{"compound": "Rb3Ba2W2O8(AsO4)", "space_group": "P21", "method": "r2SCAN0", "volume [Å³/atom]": 20.9}
{"compound": "orthorhombic CdTi2O5", "space_group": "Cmcm", "method": "r²SCAN", "volume [Å³/atom]": 11.6}